Simulation summary

According to rev-vdW-DF2, AlCl3 adsorbed on Al-terminated γ-TiAl(110) precovered with 4.4 N(CH3)2 per nm² (1.37 nm² surface supercell) (remark: this method missed its lab check on clean surfaces; the surface itself rearranges; the layer rearranges into a higher form than its reference, and a lower one may exist; it binds differently on the clean surface) has a change in adsorption energy relative to the clean surface (positive = weaker binding) of 1.04 eV. At the RPBE//rev-vdW-DF2 level, the CH2 adsorbate on ruthenium (0001) with ethylbenzene preadsorbed at an areal density of 1.3 nm⁻² (1.59 nm² cell, PhEt: ethylbenzene) (remark: the same calculation in rev-vdW-DF2 missed its lab check on clean surfaces; the clean surface's cell may differ in width) shows a change in adsorption energy relative to the clean surface (positive = weaker binding) of 0.07 eV. At the rev-vdW-DF2 level, Ir(CH2CHCH2)3 adsorbed on Ir(111) precovered with 3.7 NH per nm² (1.61 nm² cell) (remark: this method missed its lab check on clean surfaces; the layer rearranges into a lower form than its reference; the search may have missed a lower arrangement of the layer; it binds differently on the clean surface) shows a change in adsorption energy relative to the clean surface (positive = weaker binding) of 0.61 eV. At the r2SCAN+rVV10//rev-vdW-DF2 level, adsorbed HCl on CoSi(100) (mixed Co/Si termination, H precoverage 15.4 nm⁻²) (1.17 nm² surface supercell) (remark: the same calculation in rev-vdW-DF2 missed its lab check on clean surfaces; the slab's lower magnetic state isn't used; it binds differently on the clean surface) shows a change in adsorption energy relative to the clean surface (positive = weaker binding) of 0.26 eV. At the optB88-vdW//rev-vdW-DF2 level, RhCp(CO)2 adsorbed on Rh(211) precovered with 7.3 CO per nm² (1.78 nm² surface supercell) (remark: the same calculation in rev-vdW-DF2 missed its lab check on clean surfaces; a bond is so stretched that an adsorbate may be little more than its pieces; it may split as it lands) shows a change in adsorption energy relative to the clean surface (positive = weaker binding) of 1.23 eV. According to r2SCAN+rVV10//rev-vdW-DF2, SiCl4 adsorbed on Si-terminated NiSi2(111) precovered with 15.6 Ni per nm² (1.15 nm² cell) (remark: the same calculation in rev-vdW-DF2 missed its lab check on clean surfaces; it binds differently on the clean surface) has a change in adsorption energy relative to the clean surface (positive = weaker binding) of -0.68 eV. At the optB88-vdW//rev-vdW-DF2 level, Al(CH3)2Cl on the Al-terminated RuAl(100) surface with a precoverage of 2.5 EtCp per nm² (1.61 nm² surface supercell) (remark: the same calculation in rev-vdW-DF2 missed its lab check on clean surfaces; the search may have missed a lower arrangement of the layer; the clean surface's cell may differ in width) shows a change in adsorption energy relative to the clean surface (positive = weaker binding) of 0.89 eV. According to RPBE//rev-vdW-DF2, MoF5 on CH3-precovered Mo(110) (7.1 CH3/nm²) (1.12 nm² surface supercell) (remark: the same calculation in rev-vdW-DF2 missed its lab check on clean surfaces; the layer rearranges into a higher form than its reference, and a lower one may exist; an adsorbed state may be short-lived; it may split as it lands) has a change in adsorption energy relative to the clean surface (positive = weaker binding) of 2.20 eV. According to rev-vdW-DF2, AlH3(N(CH3)3) adsorbed on Al-terminated θ-CuAl2(001) precovered with 3.3 (Cp) per nm² (1.83 nm² surface supercell) (remark: this method missed its lab check on clean surfaces; the surface itself rearranges; an adsorbed state may be short-lived; the search may have missed a lower arrangement of the layer; the clean surface's cell may differ in width) has a change in adsorption energy relative to the clean surface (positive = weaker binding) of 0.83 eV. According to r2SCAN+rVV10//rev-vdW-DF2, SiH3 adsorbed on Si-terminated tetragonal MoSi2(112) precovered with 2.4 (CH3)3CN per nm² (1.65 nm² cell) (remark: the same calculation in rev-vdW-DF2 missed its lab check on clean surfaces; the clean surface's cell may differ in width) has a change in adsorption energy relative to the clean surface (positive = weaker binding) of 0.31 eV. According to rev-vdW-DF2, Ta(CH3)3Cl2 on the Si-terminated (10-12) surface of TaSi2 precovered with 6.5 I/nm² (1.53 nm² surface supercell) (remark: this method missed its lab check on clean surfaces; the surface itself rearranges; an adsorbed state may be short-lived; the search may have missed a lower arrangement of the layer; it binds differently on the clean surface) has a change in adsorption energy relative to the clean surface (positive = weaker binding) of 0.79 eV. At the rev-vdW-DF2 level, AlH(CH3)2(ads) on (Al,Co)-terminated CoAl(110) with CO(ads) already present at 6.6 nm⁻² (0.91 nm² surface supercell) (remark: this method missed its lab check on clean surfaces; an adsorbed state may be short-lived; it may split as it lands) shows a change in adsorption energy relative to the clean surface (positive = weaker binding) of 0.59 eV. According to optB88-vdW//rev-vdW-DF2, Si3H8 adsorbed on Si-terminated Mo3Si(110) precovered with 7.4 Br per nm² (1.35 nm² cell) (remark: the same calculation in rev-vdW-DF2 missed its lab check on clean surfaces; it may split as it lands; it binds differently on the clean surface) has a change in adsorption energy relative to the clean surface (positive = weaker binding) of 1.42 eV. At the optB88-vdW//rev-vdW-DF2 level, SiHI2 adsorbed on Si-terminated CoSi2(111) precovered with 2.7 Me-amd per nm² (1.49 nm² cell, Me-amd: N,N'-dimethylacetamidinate) (remark: the same calculation in rev-vdW-DF2 missed its lab check on clean surfaces; the layer rearranges into a higher form than its reference, and a lower one may exist; an adsorbed state may be short-lived; the layer has a lower arrangement that the search missed; the clean surface's cell may differ in width) shows a change in adsorption energy relative to the clean surface (positive = weaker binding) of -0.09 eV. According to r2SCAN+rVV10//rev-vdW-DF2, Si3H8 adsorbed on Si-terminated IrSi(011) (axes b < a < c) precovered with 2.5 CH2CHCH2 per nm² (1.57 nm² surface supercell) (remark: the same calculation in rev-vdW-DF2 missed its lab check on clean surfaces; it may split as it lands; an adsorbed state may be short-lived; it binds differently on the clean surface) has a change in adsorption energy relative to the clean surface (positive = weaker binding) of 0.24 eV. According to rev-vdW-DF2, SiHCl3 adsorbed on Si-terminated MnP-type RhSi(011) (axes b < a < c) precovered with 3.8 CH2CHCH2 per nm² (1.58 nm² surface supercell) (remark: this method missed its lab check on clean surfaces; the layer has a lower arrangement that the search missed; it binds differently on the clean surface) has a change in adsorption energy relative to the clean surface (positive = weaker binding) of -0.02 eV. According to optB88-vdW//rev-vdW-DF2, AlH(CH3)2 adsorbed on Al/Sc-terminated Al3Sc(111) precovered with 4.3 N(CH3)2 per nm² (1.16 nm² cell) (remark: the same calculation in rev-vdW-DF2 missed its lab check on clean surfaces; an adsorbed state may be short-lived; it binds differently on the clean surface) has a change in adsorption energy relative to the clean surface (positive = weaker binding) of -0.10 eV. According to RPBE//rev-vdW-DF2, Al(CH3CH(CH2)CH3)3 adsorbed on Al/Ni-terminated NiAl(110) precovered with 1.2 iPr-amd per nm² (1.64 nm² cell, iPr-amd: N,N'-diisopropylacetamidinate) (remark: the same calculation in rev-vdW-DF2 missed its lab check on clean surfaces; it may split as it lands; an adsorbed state may be short-lived; it binds differently on the clean surface) has a change in adsorption energy relative to the clean surface (positive = weaker binding) of 0.41 eV. At the r2SCAN+rVV10//rev-vdW-DF2 level, SiH3N(CH3)2 adsorbed at Ni/Si-terminated NiSi(111) with 1.9 nm⁻² of pre-adsorbed dmap (1.54 nm² cell, dmap: 1-dimethylamino-2-propoxide) (remark: the same calculation in rev-vdW-DF2 missed its lab check on clean surfaces; an adsorbed state may be short-lived; it may split as it lands; the layer has a lower arrangement that the search missed; the clean surface's cell may differ in width; it binds differently on the clean surface) shows a change in adsorption energy relative to the clean surface (positive = weaker binding) of 0.26 eV. According to optB88-vdW//rev-vdW-DF2, cyclo[C(CHCH3)CHCHCHCH] adsorbed on Ru/Si-terminated CsCl-type RuSi(110) precovered with 12.3 Si per nm² (0.97 nm² cell) (remark: the same calculation in rev-vdW-DF2 missed its lab check on clean surfaces; the clean surface was searched harder than the layer) has a change in adsorption energy relative to the clean surface (positive = weaker binding) of 0.00 eV. At the r2SCAN+rVV10//rev-vdW-DF2 level, SiH3SiH2 adsorbed on Ni-terminated δ-Ni2Si(100) (axes b < a < c) precovered with 2.9 CH2CHCH2 per nm² (1.05 nm² surface supercell) (remark: the same calculation in rev-vdW-DF2 missed its lab check on clean surfaces; the layer rearranges into a higher form than its reference, and a lower one may exist; an adsorbate has partly split; a bond is so stretched that an adsorbate may be little more than its pieces) shows a change in adsorption energy relative to the clean surface (positive = weaker binding) of 1.16 eV. According to rev-vdW-DF2, PtCl2(CO)2 adsorbed on Si-terminated PtSi(011) (b < a < c) precovered with 5.7 Cl nm⁻² (1.58 nm² surface supercell) (remark: this method missed its lab check on clean surfaces; a pose with a barely broken bond is lower; an adsorbed state may be short-lived; it may split as it lands; the clean surface was searched harder than the layer; it binds differently on the clean surface) has a change in adsorption energy relative to the clean surface (positive = weaker binding) of 1.34 eV.